trigonal indium gallium selenide (InGa3Se4) (space group P3m1)
functional: r²SCAN+D3(BJ)
effective mass of electrons: 0.14 mₑ